First-principles data

| compound | symmetry | case | functional | result |
|---|---|---|---|---|
| LiMg2InO4 | Cmmm | - | r2SCAN | formation energy from the elements -2.43 eV atom⁻¹ |
| Cu2GeI4 | C2/m | (201) surface | optB86b-vdW | surface energy 0.22 J m-2 |
| Si(001) + 1 Al + 2 O (structure 31818a) | - | - | Our DFT code (PBEsol) | energy relative to the starting structure -2.17 eV |
| NV⁻ in (+2, +2, 0)%-strained diamond with a back-site Si impurity and ¹³C and ²⁹Si isotope fractions of 2.4% and 4.7% respectively | - | - | VASP (PBE) and PyCCE | ¹³C Fermi contact term at C1 90.2 MHz; nuclear spin memories per defect 0.719; effective transverse relaxation time T2* 1.27 µs; spin-echo coherence time 0.437 ms |
| CoAlO3 | #161 | - | r2SCAN | formation energy from the elements -2.31 eV atom⁻¹ |
| LuIrBi | #216 | - | r²SCAN+rVV10 | magnetic moment 0.00 μB per atom |
| Pb7HgI16 | #12 | - | HSE06 | theoretical VBM–CBM gap 2.20 eV |
| KPt3 | Pm-3m | no spin | r²SCAN+rVV10 | formation energy from the elements 0.38 eV atom⁻¹ |